Computed values

tetragonal potassium strontium bismuth arsenide K$_{2}$Sr$_{2}$BiAs (P4mm), element: Sr; PET-OMAD, harmonic (on a structure that the potential relaxed and DFT didn't); lowest Γ-point optical phonon frequency from a machine-learned potential (negative if imaginary): 19 cm^-1; maximum phonon frequency at Γ from a machine-learned interatomic potential (no NAC): 145 cm^-1; lowest cell-doubling zone-boundary phonon frequency (MLIP, imaginary modes shown as negative): -38 cm^-1; frequency of the most unstable phonon mode with a machine-learned interatomic potential (negative, or 0 if all modes are stable): -38 cm^-1; maximum phonon frequency (machine-learning potential): 162 cm^-1
monoclinic Br1 Cl1 H2 Si2 (Pm); optB86b-vdW; cell volume per atom: 21.9 Å³ per atom
AlO(CNO) (Pmmn); r2SCAN+D4; ΔE$_{f}$: -0.99 eV per atom
monoclinic Cd2 P1 Sb1 Sr1 (P2$_{1}$/m); r2SCAN+rVV10, averaged at 300 K; avg. m$_{h}$*: 0.22 mₑ
rhombohedral scandium molybdenum carbide ScMoC$_{2}$ (R3m); r2SCAN; magnetization M: 0.00 μ_B/atom
hexagonal tantalum molybdenum sulfide Ta$_{2}$MoS$_{6}$ (P$\bar{6}$2m); r2SCAN; cell volume per atom: 21.8 Å³ per atom
K3Sn3BiAs2 (Cmc21); r2SCAN with spin-orbit coupling; α$_{R}$ (CBM, r2SCAN): 1.79 eV Å; single-axis share of the spin texture at the conduction band minimum in r²SCAN: 78 %; r2SCAN overall share of conduction-band-edge spins along a single axis: 76 %; valley splitting at the valence band maximum (r2SCAN): 0.000 meV
monoclinic C1 F2 Li4 N2 (C2/m); HSE06; cell volume per atom: 10.4 Å³ per atom
NaZn2ScS4 (P-3m1), temperature: 300; r2SCAN; fractional four-phonon contribution to the inverse lifetime of heat-carrying phonons at room temperature from Boltzmann transport theory at the r2SCAN level: 9 %; thermal-conductivity-weighted median phonon mean free path at room temperature from r2SCAN BTE calculations: 24.5 nm
211 MAX phase V$_{2}$AlC; r2SCAN; mass density: 4.95 g/cm³; decomposition energy (negative if stable): -43 meV/atom; atomization energy per atom: 5.73 eV per atom; density of states at the Fermi energy: 0.59 per eV per atom [lab value: density = 4.81 g/cm³ (polycrystal)]
cubic Mg-Rh-Tl compound MgRh$_{2}$Tl (Fm$\bar{3}$m); linear response in PBEsol; electron-phonon coupling strength: 0.10
cubic Ba1 H1 P1 Pt1 (P2$_{1}$3); r2SCAN; decomposition energy (negative if stable): 94 meV/atom